According to DD-PBE0, interstitial O in amorphous In-Ga oxide (In:Ga = 1:2) (at a site where it rests at charge 0 as a peroxide ion, with O bonded to Ga at 1.88 Å, Ga at 2.12 Å, and O bonded to Ga at 2.00 Å, Ga at 2.01 Å, Fermi level at the conduction band minimum, against ½O2) (remark: a learned potential made the glass; not checked against measurements, and a related check on crystals missed; one site in one model; includes a lasting rearrangement of the glass) has a formation energy in charge state -2 of -2.83 eV.